Within HSE06-D3(BJ)//r2SCAN+rVV10 with a CCSD(T) cluster correction, the etch step (*Ge)GeH2Cl + HF(g) → *GeH + GeH2ClF(g) (HF breaking the last Ge-Ge back bond) on H/Ge(111) at a coverage of one H on every top-layer Ge atom (A_cell = 1.25 nm²) (remark: r2SCAN+rVV10 missed its lab check on barriers) is found to have an activation barrier (from the adsorbed state) of 2.26 eV, a transition-state energy (relative to the separated reactants) of 2.02 eV and a reverse barrier (from the adsorbed products) of 2.02 eV. Within HSE, the complex formed by an oxygen self-interstitial and hafnium-site niobium (O_i–Nb_Hf) in monoclinic hafnium oxide [No. 14] (charge 0, spin 1/2, about C1 symmetry, nucleus: Hf with 7 O at 2.05 to 2.26 Å, 3.12 Å from the atom with the most spin) (remark: this charge is never the stable one; the isotropic part lacks core polarization) is found to have a principal ¹⁷⁷Hf hyperfine value (smallest in size) of -10.1 MHz, a principal ¹⁷⁷Hf hyperfine value (middle in size) of -10.4 MHz and a principal ¹⁷⁷Hf hyperfine value (largest in size) of -11.3 MHz. An O atom (bonded to 2 In and 1 Zn; 3.16 Å from the defect) at an O vacancy holding two H (charge 0; as two H on metals; the missing O was bonded to 3 In and 1 Ga; nearest metals Ga at 1.9 Å, In at 2.3 Å, In at 2.4 Å, In at 2.8 Å and Zn at 3.3 Å) in low-density amorphous InGaZnO4 (5.53 g/cm³) was studied in LAK on r2SCAN geometries (remark: such values missed their lab check; a learned potential made the glass; includes a lasting rearrangement of the glass), where its quadrupole coupling C_Q of ¹⁷O equals 5.00 MHz. Within G0W0@ωB97X-D3(BJ)//ωB97X-D3(BJ), gaseous AlH2(OMe) (name: dihydrido(methoxo)aluminium) (remark: not checked against measurements) is found to have a binding energy of occupied level 2 (counted from the highest, with levels of like energy grouped) of 11.1 eV, a binding energy of occupied level 3 (counted from the highest, with levels of like energy grouped) of 11.8 eV, a binding energy of occupied level 4 (counted from the highest, with levels of like energy grouped) of 13.6 eV, a binding energy of occupied level 5 (counted from the highest, with levels of like energy grouped) of 15.5 eV, a binding energy of occupied level 6 (counted from the highest, with levels of like energy grouped) of 15.6 eV and a binding energy of occupied level 7 (counted from the highest, with levels of like energy grouped) of 16.6 eV. B-doped InGaZnO4 (R3m, 25% of Zn sites substituted, 3.1×10²¹ cm⁻³) (Ga/Zn layer-ordered crystal, charge-neutral dopants repeated periodically, cell at the pristine-host r2SCAN lattice, dopant site symmetry m (Cs)) was studied in r²SCAN (remark: not checked against measurements; the host is distorted throughout the cell; another form is close in energy, and other methods may prefer it), where its lattice strain along c if the cell were freed equals -1.385 %, its lattice strain perpendicular to c if the cell were freed equals 0.405 %, its linear lattice strain per dopant density equals -0.62 Å³ and its computed change in the band gap from the dopants' lattice strain alone equals 0.052 eV. Within HSE, an O vacancy with 2 F atoms added near the interface between amorphous SiO2 and β-Ga2O3(-201) (β-Ga2O3, d = 1.0 Å from interface 1) (remark: one site in one model; shallow levels aren't counted) is found to have a stable charge across the gap of β-Ga2O3 of 0.00 e. Within r2SCAN+rVV10, a parallel bilayer of WSi2N4 with its upper layer shifted 1/6 of the cell's long diagonal from AbBcBbA AbBcBbA stacking (at -2% biaxial strain, sites lettered from the bottom, anions in capitals, AbBcBbA BcCaCcB is at 1/3) (remark: not checked against measurements) is found to have an energy relative to AbBcBbA BcCaCcB stacking of 33.50 meV per unit cell, an interlayer spacing between the facing atomic planes of 3.236 Å and an electrostatic potential step (vacuum above minus below) of 21.5 mV. Within r2SCAN+rVV10, the reaction O-H* + SiMe2Cl2 → O-SiMe2Cl* + HCl (first ligand exchange) on OH-terminated α-cristobalite SiO2(101) with 4.9 OH nm⁻² as single silanols (A_cell = 1.63 nm²) is found to have a length of the new Si-O bond in the product of 1.64 Å. An In atom (bonded to 5 O at 2.07 to 2.25 Å) in amorphous InZnO_x (In/Zn = 1/2) (defect-free, melt-quenched sample 6) was studied in r2SCAN with semicore states (remark: such values missed their lab check, which had only other elements; a learned potential made the glass), where its quadrupole coupling C_Q of ¹¹⁵In equals -244 MHz. Silicon-site tantalum (Ta_Si) in 4H-silicon carbide (4H polytype, charge 0, spin 1/2, on the quasi-cubic site of Si, about C1 symmetry, nucleus: Si with 4 C at 1.86 to 1.91 Å, 3.04 Å from the atom with the most spin) was studied in PBEsol on HSE06 geometries (remark: not fully relaxed), where its net spin on the atom (in its Voronoi cell) equals 0.022 electrons. An ordered monolayer of the thiol C11H22S (R-SH → RS* + ½ H2, R = undec-10-enyl) on adsorbate-free Rh(111) surface (4.6 molecules per square nanometre, with 2 in the computational cell) was studied in rev-vdW-DF2, where its number of gauche bonds in the tails equals 0 per cell, its mean number of bonds to the surface equals 2.5 per molecule and its mean bond length from the molecule's S to the surface's Rh equals 2.40 Å. Within G0W0@ωB97X-D3(BJ)//ωB97X-D3(BJ), gaseous AlCl(NMe2)2 (name: chlorobis(dimethylamido)aluminium) is found to have a binding energy of occupied level 1 (counted from the highest, with levels of like energy grouped) of 8.5 eV. Al_Cd-doped wurtzite CdSe (P63mc, 1.39% of Cd sites, 2.4×10²⁰ cm⁻³) (without spin-orbit coupling, r2SCAN+rVV10 cell size and shape kept as before doping, periodically spaced neutral dopants) was studied in r²SCAN (remark: not checked against measurements), where its Fermi level above the conduction band edge (undoped host with as many electrons in rigid bands) equals 0.813 eV and its density of states at the Fermi level (undoped host with as many electrons in rigid bands) equals 6.7e+20 per eV per cm³. Interstitial arsenic (As_i) in ordered Ga0.25Al0.75P [No. 215] (alloy with ordered site occupancies) was studied in r2SCAN with HSE06 band edges (remark: a charge may not be stable; a lower state may be missing; the guest may have taken a host atom's site; a further charge may be stable), where its highest stable charge equals 4 e. A Zn atom (bonded to 3 O and 1 H; to 4 O without the defect; 1.66 Å from the defect) at an O vacancy with one H 4.0 Å away (charge -1; as H on metal; the missing O was bonded to 2 Ga and 2 Zn; the metals nearest to the vacant site are Ga at 1.3 Å, Zn at 1.8 Å, Zn at 2.1 Å, Zn at 3.2 Å and Zn at 3.4 Å) in amorphous Ga-Zn oxide (Ga:Zn = 1:1) was studied in LAK on r2SCAN geometries (remark: such values missed their lab check; a learned potential made the glass; metals trap two of the electrons), where its quadrupole coupling C_Q of ⁶⁷Zn equals 25.7 MHz. Within PBEsol on r2SCAN+rVV10 geometries, a shorted metal-ferroelectric-metal structure of Pca2_1 HfO2(111) with Ru(0001) as top and bottom electrodes (6 cation planes thick, hcp Ru strained to fit the film, abrupt single-domain model, polarization counted from cubic fluorite, with 1/2 O removed for each outermost cation at its top interface) (remark: not checked against measurements) is found to have a difference between the polarities in the two interfaces' mean electron barrier (polarized up minus down) of -0.18 eV and an energy difference between the polarities (polarized up minus down) of -0.11 J/m².